First-principles data

Task: estimate the PBEsol on HSE06 geometries result for Se_{Si}-In_{Si} in Si (charge 0, spin 1/2, about C3v symmetry, nucleus: Si with 3 Si at 2.34 Å and 1 Se at 2.48 Å, with the most spin, mean of 3 alike) (remark: probably depends on the cell's size; the isotropic part lacks core polarization).
Answer: ²⁹Si Fermi contact term -19.8 MHz and ²⁹Si dipolar hyperfine coupling T (A∥ = a_iso + 2T) -10.3 MHz

Q: What does r2SCAN on HSE06 geometries give for a Fe_{Si} center in zinc blende SiC (3C polytype, charge -1, spin 5/2, about Td symmetry, nucleus: Si with 4 C at 1.88 to 1.89 Å, 4.35 Å from the atom with the most spin, mean of 6 alike) (remark: the isotropic part lacks core polarization)?
A: The ²⁹Si Fermi contact term is -0.17 MHz and the ²⁹Si dipolar hyperfine coupling T (A∥ = a_iso + 2T) is -0.17 MHz.